DFT results

monoclinic C2H12F6N6Ti (space group C2/m) (at 2 GPa) was studied in sX-LDA, where its calculated smallest direct gap equals 3.727 eV.
orthorhombic Zn3Hg2Se4Te (space group Imm2) was studied in r2SCAN, where its calculated smallest direct gap equals 0.203 eV.